Computed values

Compound  Symmetry  Theory  Result
rhombohedral Ir$_4$Fe intermetallic  R-3m, No. 166  PET-OMat-S (machine-learned potential)  elastic constant C44 146.3 GPa; Poisson's ratio (Hill average) 0.218; longitudinal speed of sound in a polycrystal 4.995 km/s; transverse speed of sound in a polycrystal 2.999 km/s; elastic Debye temperature 409.1 K
tetragonal ordered Mg$_{0.5}$Zn$_{0.5}$Zr$_2$  P4/mmm, No. 123  SevenNet-l3i5 (machine-learned potential)  elastic constant C44 43.43 GPa; Poisson's ratio (Hill average) 0.358; longitudinal speed of sound in a polycrystal 4.348 km/s; transverse speed of sound in a polycrystal 2.042 km/s; elastic Debye temperature 245.0 K
cubic HfPtCuZn intermetallic  F-43m, No. 216  DFT-HSE06  elastic constant C44 42.28 GPa; Poisson's ratio (Hill average) 0.417; longitudinal speed of sound in a polycrystal 3.833 km/s; transverse speed of sound in a polycrystal 1.447 km/s; elastic Debye temperature 195.2 K
rhombohedral Mg$_2$PtZn$_3$ intermetallic  R-3m, No. 166  PET-OMat-S (machine-learned potential)  elastic constant C44 55.91 GPa; Poisson's ratio (Hill average) 0.256; longitudinal speed of sound in a polycrystal 4.623 km/s; transverse speed of sound in a polycrystal 2.647 km/s; elastic Debye temperature 344.9 K
tetragonal lanthanum iron carbide (LaFe$_2$C$_2$)  I4/mmm, No. 139  MACE-MPA-0 (machine-learned potential)  elastic constant C44 30.61 GPa; Poisson's ratio (Hill average) 0.327; longitudinal speed of sound in a polycrystal 5.468 km/s; transverse speed of sound in a polycrystal 2.772 km/s; elastic Debye temperature 399.7 K
MgHg2ZnSe4  R3m  DFT-PBEsol  elastic constant C44 13.73 GPa; Poisson's ratio (Hill average) 0.362; longitudinal speed of sound in a polycrystal 3.405 km/s; transverse speed of sound in a polycrystal 1.585 km/s; elastic Debye temperature 178.3 K
trigonal PdAuNiSn intermetallic  P3m1, No. 156  MACE-MPA-0 (machine-learned potential)  elastic constant C44 19.92 GPa; Poisson's ratio (Hill average) 0.418
rhombohedral potassium cobalt telluride (KCoTe$_2$)  R3m, No. 160  DFT (LDA)  elastic constant C44 22.86 GPa; Poisson's ratio (Hill average) 0.256; longitudinal speed of sound in a polycrystal 3.876 km/s; transverse speed of sound in a polycrystal 2.219 km/s; elastic Debye temperature 251.0 K